crystal; case; functional; remark; change in apparent activation energy relative to the clean surface, both measured from the gas phase [eV]
surface reaction *HBr → *Br + *H on the Mo(110) surface already carrying 3.6 bromine atoms per nm²; 1.12 nm² cell; r2SCAN+rVV10//rev-vdW-DF2; "the same calculation in rev-vdW-DF2 missed its lab check on clean surfaces' barriers; the saddle is mainly another motion than the bond's breaking; the clean surface's value is doubtful"; -0.09
reaction Ru(dmbd)(CO)3* → Ru(CH3C(CH)C(CH2)CH3)(CO)3* + H* on Ru(0001) precovered with 7.5 NH per nm²; 1.59 nm² cell, dmbd: 2,3-dimethylbutadiene; RPBE//rev-vdW-DF2; it binds differently on the clean surface; 1.84
BH* → B* + H* on F-precovered Rh(111) (13.9 F/nm²); 1.01 nm² cell; optB88-vdW//rev-vdW-DF2; "the same calculation in rev-vdW-DF2 missed its lab check on clean surfaces' barriers; only an estimate, as no saddle converged"; 2.68